First-principles data

the gas-phase protolysis RuOF4 + CH3OH → RuO(CH3O)F3 + HF by transition-state theory with Eckart tunneling on PW6B95-D3(BJ)//ωB97X-D3(BJ) (remark: the same calculation in ωB97M-V missed its lab check on rates; overstated, as the saddle lies below the reactants) => log10 of the rate constant in cm³ molecule⁻¹ s⁻¹ (100 °C, high-pressure limit) -14.0, log10 of the rate constant in cm³ molecule⁻¹ s⁻¹ (200 °C, high-pressure limit) -14.0, log10 of the rate constant in cm³ molecule⁻¹ s⁻¹ (300 °C, high-pressure limit) -14.0, log10 of the rate constant in cm³ molecule⁻¹ s⁻¹ (400 °C, high-pressure limit) -13.9
amorphous Ga-Zn oxide (Ga:Zn = 1:1), O atom (neighbours Ga at 1.83 Å (which has 5 O), Zn at 1.96 Å (4 O), Zn at 1.98 Å (4 O)), defect-free, quenched sample 3, 1 eV broadening, energy scale calibrated to ZnO's measured peak by LAK with a full core hole on r2SCAN geometries (remark: not checked against measurements; a learned potential made the glass) => peak cross-section of the O K-edge absorption (1st of 4 peaks) 0.81 Mb, peak cross-section of the O K-edge absorption (2nd of 4 peaks) 0.84 Mb, peak cross-section of the O K-edge absorption (3rd of 4 peaks) 1.04 Mb, peak cross-section of the O K-edge absorption (4th of 4 peaks) 0.35 Mb
polar orthorhombic (Pca21) Hf0.5Zr0.5O2 with Ba on 6.25% of the cation sites and W on 6.25% of the cation sites, stress-free, one quasi-random Hf14Zr14Ba2W2O64 cell, lowest unconstrained path found for polarization reversal in 32 formula units by DFT (PBEsol) (remark: not checked against measurements) => switching barrier 5.8 meV per formula unit
Hhfac adsorbed on Al/Cu-terminated θ-CuAl2(101), Hhfac: hexafluoroacetylacetone (enol) by detailed balance with unit sticking on optB88-vdW//rev-vdW-DF2 (remark: the same calculation in rev-vdW-DF2 missed its lab check on binding energies) => log10 of the desorption rate constant in s⁻¹ (200 °C) -3.0, log10 of the desorption rate constant in s⁻¹ (300 °C) 0.7, log10 of the desorption rate constant in s⁻¹ (400 °C) 3.3
hafnium zirconium oxide HfZrO4 (Pc), substitutional cobalt impurity at the hafnium site, polar orthorhombic phase, Hf and Zr in alternate (001) planes, charge -1, spin 2, about C1 symmetry, nucleus: Hf with 7 O at 2.02 to 2.31 Å, 3.7 Å from the atom with the most spin by r2SCAN on HSE06 geometries => net spin on the atom (in its Voronoi cell) 0.005 electrons
the reactant complex of the gas-phase protolysis Pt(CH3O)F5 + CH3OH → Pt(CH3O)2F4 + HF, triplet by ωB97X-D3(BJ) => total Hirshfeld charge on the first reactant's atoms -0.41 e, net spin population on the first reactant's atoms 1.01
H2(ads) + I(ads) → HI(ads) + H(ads) on Si/Ti-terminated Ti5Si3(0001) by optB88-vdW//rev-vdW-DF2 (remark: the same calculation in rev-vdW-DF2 missed its lab check; the program warned about an electronic state; the barrier may be too low, as DFT didn't follow the whole path) => activation barrier from the separately adsorbed reactants 2.71 eV
4-atom Nb nanocluster on β-Si3N4(10-10) whose surface holds 4.5 NH2 and 4.5 NH per nm², most stable configuration found, no reaction with the surface by r2SCAN+rVV10 (remark: this method missed its lab check; rests on an intact structure that is metastable against reacting with the surface) => binding energy per atom against isolated adatoms (positive if bound) 2.07 eV, energy per atom relative to the bulk metal 2.95 eV, binding energy per atom against free atoms (positive if bound) 3.81 eV, energy to split into adsorbed clusters of 2 and 2 atoms 3.32 eV
bare Al(111), ordered monolayer of the phosphonic acid C18H39O3P (R-PO(OH)2 → RPO3H* + ½ H2, R = octadecyl), 4.84 molecules per nm², 1 per cell by rev-vdW-DF2 (remark: this kind of calculation missed its lab check) => monolayer thickness (from the uncoated surface's top atom to the molecules', not counting H) 22.0 Å
a Si dangling bond (backed by two Si and one O) near the interface of HfSiO4 on Si(001), 0.7 Å into the Si from interface 1, the upper (001) face of Si against HfSiO4, total charge 0, reaction: Si-H + H′2 → Si-H′ + HH′ by hybrid DFT (HSE06) (remark: one path at one site in one model; this method missed its lab check) => energy of the initial state relative to the neutral passivated site alone and H2 in the gas 0.27 eV, energy of the transition state relative to the neutral passivated site alone and H2 in the gas 2.34 eV
the reaction SiH3N(CH3)2* → N(CH3)2* + SiH3* on Si-terminated C54-TiSi2(111) precovered with 1.7 C6H6 per nm², 1.82 nm² cell by harmonic transition-state theory on rev-vdW-DF2 (remark: this method missed its lab check on clean surfaces' barriers; the barrier may be too high, as the path starts above the reactants' lowest state; any barrier to entering the layer is left out; may be too fast, as any rise to the separated fragments isn't counted) => log10 of the reaction probability per collision from the gas (300 °C, if the layer doesn't block it) -0.2
α-cristobalite SiO2(101) with 4.9 single silanols per nm², reaction O-SiH2I* + OH → O-SiH2(OH)* + I (ligand's substitution by a radical; following O-H* + SiH2I2 → O-SiH2I* + HI; the grafted Si is bonded to one O of the surface), 1.63 nm² cell by HSE06-D3(BJ)//r2SCAN+rVV10 (remark: not checked against measurements; the products apart lie too high, without the free I atom's spin-orbit coupling) => reaction energy (from the separated reactants to the separated products) -1.96 eV, desorption energy of the gaseous product 0.26 eV
Cl loss from Al(CH3)2Cl* to give Al(CH3)2* and Cl* on the Al-terminated (110) facet of Al3Ta already carrying 17.9 Ta adatoms per nm², supercell area of 1.4 nm² by harmonic transition-state theory on rev-vdW-DF2 (remark: this method missed its lab check on clean surfaces' barriers; a bond is so stretched that an adsorbate may be little more than its pieces; an adsorbed state may be short-lived; it may split as it lands; no saddle was found on the path; may be too fast, as any rise to the separated fragments isn't counted) => log10 of the forward rate constant in s⁻¹ (200 °C) 10.8, log10 of the forward rate constant in s⁻¹ (300 °C) 11.3, log10 of the forward rate constant in s⁻¹ (400 °C) 11.7
gas-phase oxidative insertion of Ir(Me-amd)(CO)2 into SiH2Cl2 to form IrH(Me-amd)(SiHCl2)(CO)2, Me-amd: N,N'-dimethylacetamidinate by PW6B95-D3(BJ)//ωB97X-D3(BJ) (remark: the same calculation in ωB97M-V missed its lab check on activation energies) => activation enthalpy at 298 K (from separated reactants, singlet path) 26.7 kJ/mol
amorphous WO3, reaction W-O + H2 → W-H + H-O of one molecule with one W-O bond, at one 1.83 Å bond picked as typical, with the attacked W bonded to 6 O, and the leaving O to 2 W at an angle of 112° to the bond by PBE0-D3(BJ) on r2SCAN+rVV10 geometries (remark: a learned potential made the glass; its cells are open ones, with large voids; reducing the cations instead may be far more favourable; the attacked bond doesn't fully break) => calculated gap of the cell at Γ (at the transition state) 3.45 eV, calculated gap of the cell at Γ (in the product) 3.18 eV
amorphous GeS2 network, reaction S-S + HCl → S-Cl + H-S of one molecule with one S-S bond, at one 2.06 Å bond picked for a low transition state, with the attacked S bonded to 1 S and 1 Ge, and the leaving S to 2 S at an angle of 107° to the bond by r2SCAN+rVV10 (remark: this method missed its lab check on reaction energies; a learned potential made the glass) => reaction energy (from the free gas and the empty glass, negative if favourable) 0.95 eV
HCOOH* dissociation to CHOH* and O* on the Mo(110) surface at a Cp precoverage of 2.3 nm⁻², supercell area of 1.75 nm² by optB88-vdW//rev-vdW-DF2 (remark: the same calculation in rev-vdW-DF2 missed its lab check on clean surfaces' barriers; the barrier may be too high, as the path starts above the reactants' lowest state) => activation barrier from the adsorbed reactant 0.48 eV
diamond (C), substitutional tellurium atom, q = +1, 1 unpaired spin by hybrid DFT (HSE06) (remark: from a small supercell, whose images affect the defect strongly) => distance from Te to C (the 2 nearest C) 1.88 Å, stretching force constant between Te and C (the 2 nearest C) 31.4 eV/Å², distance from Te to C (the 3rd nearest C) 1.89 Å, stretching force constant between Te and C (the 3rd nearest C) 24.6 eV/Å², distance from Te to C (the 4th nearest C) 1.91 Å, stretching force constant between Te and C (the 4th nearest C) 29.0 eV/Å²
Ge-doped AlAs (F-43m, 6.25% of As sites substituted, 1.4×10²¹ cm⁻³), neutral dopants arranged periodically, fixed undoped r2SCAN cell, without spin-orbit interaction by DFT (r2SCAN) (remark: not checked against measurements) => spectral weight kept by the unfolded band (at the Fermi surface) 61 %, share of the band on Ge (at the Fermi surface) 22 %, share of the band on the replaced atom before doping (at the Fermi surface) 5.1 %
V_Al near the interface of coherently strained Al0.25Ga0.75N on GaN(0001), 4.2 Å into the Al0.25Ga0.75N from interface 1, the Ga face, (0001), of GaN against Al0.25Ga0.75N, at a site bonded to 4 N, Fermi level at the VBM of GaN, against fcc Al by HISS (remark: one site in one model; a broken-symmetry spin state; a hybrid's energy for a metal is a doubtful reference; not checked against measurements) => formation energy (charge +1) 8.60 eV
a-In–Ga–Zn–O with cation ratio In:Ga:Zn = 5:1:6, In atom (bonded to 6 O; 3.80 Å from the defect) at an O vacancy holding one H (charge -1; as H on metal; the missing O was bonded to 3 In and 1 Zn; nearest metals Zn at 1.7 Å, In at 1.9 Å, In at 2.7 Å, Zn at 3.1 Å and In at 3.2 Å) by DFT (r2SCAN) (remark: not checked against measurements; a learned potential made the glass; metals trap two of the electrons, and in HSE06 such forms are almost never as stable as charge +1; without the cell's charged background, about 0.2 eV higher per unit of positive charge; with the core hole its sign may differ) => initial-state In 1s binding-energy shift (relative to its element's mean in the defect-free film) -0.58 eV, initial-state In 1s binding-energy shift (relative to the same atom without the defect) -0.14 eV
bulk solid MgF2 (P42/mnm), etch reaction MgF2(s) + 2 CH3COOH(g) → Mg(CH3COO)2(g) + 2 HF(g) by r2SCAN+rVV10 => overall reaction energy per atom removed 3.44 eV
Pt (Fm-3m), surface step with line direction [011] on the (100) plane, no reconstruction, monolayer-high by r2SCAN+rVV10 on rescaled PBEsol geometries (remark: not checked against measurements; not converged with the slab's thickness or the k-mesh; fitted to a few narrow terraces) => step-step repulsion coefficient A (in an energy per length of A/w² for terraces of width w) 747 meV Å
monoclinic ZrO2, substitutional arsenic impurity at the oxygen site, threefold-coordinated O site, charge state +5, As relaxed off-site into an interstitial–vacancy-like configuration, free-carrier scattering neglected, defect concentration 1×10²⁰ cm⁻³, lattice parameters a < b < c by HSE06 (partly with r2SCAN force constants) + T-matrix and Boltzmann transport (remark: the same calculation in r2SCAN missed its lab check on dopants that give free carriers; the defect's scattering is probably a little low; the host's anharmonic force constants fit less well than usual) => lattice thermal conductivity at 300 K (along a) 7.39 W/(m K), lattice thermal conductivity at 300 K (along b) 7.63 W/(m K), lattice thermal conductivity at 300 K (perpendicular to a and b) 6.54 W/(m K)